DFT results

With r2SCAN meta-GGA, we obtain for Sc5Sb4S (I4/mmm) a percent change of axes for 1 percent of volume (a) of 0.33 and a percent change of axes for 1 percent of volume (c) of 0.33.